Calculated properties

crystal; system; functional; remark; result
complex between the products W(NH2NH)Cl4 and HCl of the gas-phase WCl5 + N2H4 protolysis; doublet; ωB97X-D3(BJ); -; "H-Cl bond distance (bond that forms during the reaction) 1.31 angstrom; H-Cl Mayer bond order (bond formed by the reaction) 0.92"
gas-phase reaction ZnCl(OH) → Zn(OH) + Cl; -; PBE0-D3(BJ); -; "Zn-Cl bond length to the leaving ligand in the reactant 2.065 angstrom; total bond order to the leaving ligand (Wiberg-Mayer analysis) 0.52; inverse compliance constant of the breaking bond 271 N/m; Bader charge of the leaving ligand in the reactant -0.56 e; vertical bond dissociation energy, electronic energy only 440 kJ/mol"
single Mo adatom on W(110) with Sn in a quarter of its top layer; -; RPBE; "the same calculation in r2SCAN+rVV10 missed its lab check on metal adatoms; the added element's arrangement is assumed"; adsorption energy relative to the free atom (negative = bound) -4.209 eV
melt-quenched amorphous InGaZnO4 (quench rate 3 K/ps); "Zn atom (bonded to 4 O; 3.74 Å from the defect) at an O vacancy holding two H (charge +2; as one H on metal and a hydroxyl; the missing O was bonded to 2 In, 1 Ga and 1 Zn; nearest metals Ga at 1.9 Å, Zn at 2.1 Å, In at 2.3 Å, In at 2.5 Å and Zn at 3.3 Å)"; LAK on r²SCAN geometries; "such values missed their lab check; a learned potential made the glass"; ⁶⁷Zn C_Q -11.6 MHz